With r²SCAN, we obtain for CaCdSi (P4/nmm) a resistivity times mean free path, ρλ (along c) of 99.32 10⁻¹⁶ Ω m².